Calculated properties

crystalline PtTa on a-HfO2 was studied in r2SCAN meta-GGA (remark: a learned potential made the glass), where its work function of the separated electrode equals 4.635 eV and its work of separation W_sep without relaxation equals 3.607 J/m^2. crystalline Ti3YC4 on a-Al2O3 was studied in r2SCAN meta-GGA (remark: a learned potential made the glass), where its work function of the separated electrode equals 4.088 eV and its work of separation W_sep without relaxation equals 3.973 J/m^2. crystalline TiN on a-Al2O3, with 2 O/nm² at the interface was studied in r2SCAN meta-GGA (remark: a learned potential made the glass), where its work function of the separated electrode equals 4.611 eV and its work of separation W_sep without relaxation equals 2.826 J/m^2. crystalline NbScN2 on amorphous Al2O3 with 2 O/nm² between them was studied in r2SCAN meta-GGA (remark: a learned potential made the glass), where its work function of the separated electrode equals 4.704 eV and its work of separation W_sep without relaxation equals 3.108 J/m^2. Fe3W on a-Al2O3 was studied in r2SCAN meta-GGA (remark: a learned potential made the glass), where its work function of the separated electrode equals 4.109 eV and its work of separation W_sep without relaxation equals 2.012 J/m^2. Within r2SCAN meta-GGA, Ru3Ta on a-ZrO2 (remark: a learned potential made the glass) is found to have a work function of the separated electrode of 4.310 eV and a work of separation W_sep without relaxation of 2.646 J/m^2. Within r2SCAN meta-GGA, largely disordered LaTi on a-ZrO2, with 7 O/nm² at the interface (remark: a learned potential made the glass) is found to have a work function of the separated electrode of 2.765 eV. Within r2SCAN meta-GGA, crystalline W3Hf on a-ZrO2, with 2 O/nm² at the interface (remark: a learned potential made the glass) is found to have a work function of the separated electrode of 4.594 eV and a work of separation W_sep without relaxation of 3.555 J/m^2. NiZr on a-HfSiO4 was studied in r2SCAN meta-GGA (remark: a learned potential made the glass), where its work function of the separated electrode equals 3.224 eV and its work of separation W_sep without relaxation equals 2.310 J/m^2. largely disordered NiZr on a-HfO2, with 2 O/nm² at the interface was studied in r2SCAN meta-GGA (remark: a learned potential made the glass), where its work function of the separated electrode equals 3.922 eV and its work of separation W_sep without relaxation equals 3.989 J/m^2. Within r2SCAN meta-GGA, Ta3Ag on a-Al2O3 (remark: a learned potential made the glass) is found to have a work function of the separated electrode of 3.858 eV and a work of separation W_sep without relaxation of 1.638 J/m^2. Within r2SCAN meta-GGA, crystalline TiWC2 on a-HfO2, with 7 O/nm² at the interface (remark: a learned potential made the glass) is found to have a work function of the separated electrode of 5.401 eV.